{"compound": "standard-density a-SiO2 network prepared by the bond-switch technique", "system": "one NH3 molecule, single-cell bottleneck in a ring containing 7 silicon and 7 oxygen atoms, center-to-nearest-atom distance 2.33 Å in the pristine glass, closest approach 1.99 Å between H and O, evaluated at the transition state", "method": "r2SCAN+rVV10", "remark": "the glass is a bond-switching model", "harmonic wavenumber ν̃ of the highest-frequency guest mode in a rigid glass matrix [1/cm]": 3650, "ω_harm of the guest (2nd highest mode, fixed host) [1/cm]": 3630, "3rd highest harmonic frequency of the guest (host atoms fixed) [1/cm]": 3530, "4th highest harmonic normal-mode frequency of the gas species with the glass network fixed [1/cm]": 1670, "5th highest harmonic normal-mode frequency of the gas species with the glass network fixed [1/cm]": 1650, "6th highest harmonic normal-mode frequency of the gas species with the glass network fixed [1/cm]": 1160}
{"compound": "reaction Ru(PhEt)* + O* → Ru* + cyclo[C(CH2CH3)CH(O)CHCHCHCH]* on Ru(10-15)", "system": "PhEt: ethylbenzene", "method": "optB88-vdW//rev-vdW-DF2", "remark": "this method puts whole depositions too far uphill", "surface reaction energy ΔE, each adsorbate in its own cell [eV]": 1.65}
{"compound": "Rh", "space_group": "#225", "system": "O_i, minimum-energy position, CN = 4 (O–Rh), via dissociation of H2O into dissolved O and free H2", "method": "r2SCAN+rVV10 on rescaled r2SCAN geometries", "remark": "the same calculation in r2SCAN missed its lab check on heats of solution", "solution energy without ZPE correction [eV]": 3.52, "solution energy E_sol with r²SCAN ZPE [eV]": 3.33}
{"compound": "Nb(110) with 7.3 F per nm² on its terrace", "system": "etch step *NbF3 + *F → NbF4(g) (the Nb is an adatom, and takes F from the terrace), 1.23 nm² cell", "method": "transition-state theory on r2SCAN+rVV10", "remark": "not checked against measurements; the products lie above the transition state; the saddle may be that of another motion", "log10(k [s⁻¹]) of the activated step at 25 °C": 6.8, "log10(k [s⁻¹]) of the activated step at 250 °C": 9.6, "log10(k [s⁻¹]) of the activated step at 600 °C": 11.1}
{"compound": "Ga(CH3)3* on clean GaN(10-10)", "system": "adsorbed as the whole molecule, 1.01 per square nanometre", "method": "r2SCAN+rVV10", "remark": "not checked against measurements; at best metastable, as a reacted form is lower in r2SCAN+rVV10", "energy of adsorption, negative when adsorption is favorable [eV]": -1.68}
{"compound": "an isolated pair of neutral Ni and Ag atoms", "system": "lowest electronic state found, relative to the separate atoms", "method": "scalar-relativistic LDA", "remark": "not checked against measurements", "pair potential V(r) at r = 0.3 Å [eV]": 8300.7, "pair potential V(r) at r = 0.35 Å [eV]": 5577.1, "pair potential V(r) at r = 0.4 Å [eV]": 3868.3, "pair potential V(r) at r = 0.45 Å [eV]": 2779.6, "pair potential V(r) at r = 0.5 Å [eV]": 2025.9, "pair potential V(r) at r = 0.6 Å [eV]": 1055.8}
{"compound": "monoclinic HfO2 (P21/c)", "system": "polar-phase (011) in-plane lattice, ε_∥ = 0%, this phase in its lowest-energy epitaxial orientation", "method": "LDA", "remark": "not checked against measurements", "total energy relative to the ferroelectric orthorhombic (Pca2_1) film [meV per formula unit]": 69.5}
{"compound": "low-density amorphous InGaZnO4 (4.75 g/cm³)", "system": "Ga atom (bonded to 4 O; 3.95 Å from the defect) at an O vacancy holding two H (charge 0; as two H on metals; the missing O was bonded to 1 In, 1 Ga and 1 Zn; nearest metals Ga at 2.0 Å, Zn at 2.2 Å, In at 2.2 Å, Ga at 3.0 Å and Zn at 3.7 Å)", "method": "r2SCAN", "remark": "such values missed their lab check; a learned potential made the glass; the sign means little, as η is near 1", "C_Q(⁷¹Ga) [MHz]": 9.0, "η_Q": 0.94}
{"compound": "F-loss channel forming GeF(OH)⁻ in DEA to gaseous GeF2(OH)", "method": "CCSD(T)//ωB97X-D3(BJ)", "remark": "not checked against measurements", "thermodynamic threshold energy at 0 K [eV]": 2.59}
{"compound": "amorphous indium zinc oxide (In:Zn = 1:1 in atomic ratio) with interstitial chlorine", "system": "at a site where it rests at charge -1 as a chloride ion, with Cl bonded to Zn at 2.33 Å, Zn at 2.48 Å, Zn at 2.48 Å, In at 2.90 Å, Fermi level at the conduction band minimum, against ½Cl2", "method": "r2SCAN", "remark": "a learned potential made the glass; not checked against measurements; one site in one model; includes a lasting rearrangement of the glass", "energy required to form the defect in charge state -1 [eV]": -0.11}
{"compound": "one Na atom on free-standing monolayer 1H-MoTe2 with one Mo vacancy", "method": "rev-vdW-DF2 on r2SCAN+rVV10 geometries", "remark": "not checked against measurements; assumes that the spin changes freely", "penetration barrier through the sheet from the landing site [eV]": 1.30}
{"compound": "Co", "space_group": "#225", "system": "suspended (111)-oriented film, 1.2 nm in thickness,, at 300 K, for charge transport in the [10-1] direction in a slab of 6 atomic planes", "method": "r2SCAN on rescaled PBEsol geometries", "remark": "not checked against measurements", "ballistic electrical conductance per unit transverse length [G₀/nm]": 18.7, "Sharvin conductance per unit cross section G_Sh/A [×10¹⁵ S/m²]": 1.19, "ballistic conductance per unit area relative to bulk": 0.917, "conductivity relative to bulk at the same constant relaxation time": 0.882, "majority-spin fraction of the ballistic conductance [%]": 48}